GW (G₀W₀@LDA) gives orthorhombic SnI₂ (Pnma) a theoretical energy band gap of 2.80 eV. In the lab, SnI2 (C2/m) shows a band gap of 2.4 eV.